W7Ba9O27 [R-3m] was studied in DFT (r2SCAN), where its energy of formation equals -2.81 eV/atom.